Calculated properties

Crystal, Symmetry, expt., Theory, Remark, Bulk modulus K [GPa]
ordered Zr0.25Ti0.75Si, Cmc21, -, MACE-MPA-0 (machine-learned potential), -, 144
ScAlO3, R3c, "ScAlO3 (GdFeO3-type perovskite, Pnma): bulk modulus 218 GPa (isothermal, from high-pressure compression)", rigid-ion Morse (force field), -, 211
Cs2ZnS2, Ibam, -, PET-OMat-S (machine-learned potential), -, 18
TiBiFe2O6, R3, -, SevenNet-0 (machine-learned potential), not the ground state, 112